Formula	Symmetry	Functional	Result
SrAs2O6	P-31m	r2SCAN	√⟨u_c²⟩ of Sr at 298 K 0.069 Å; rms thermal displacement of Sr atoms normal to the c axis at 298 K 0.088 Å; √⟨u_c²⟩ of As at 298 K 0.070 Å; rms thermal displacement of As atoms normal to the c axis at 298 K 0.055 Å; √⟨u_c²⟩ of O at 298 K 0.082 Å; rms thermal displacement of O atoms normal to the c axis at 298 K 0.075 Å
gadolinium lutetium oxide (Gd5Lu3O12)	#24	r2SCAN	root-mean-square displacement of oxygen atoms along a at 298 K 0.076 Å; root mean square displacement (RMSD) of O along the crystallographic b axis at 298 K 0.076 Å; √⟨u_c²⟩ of O at 298 K 0.076 Å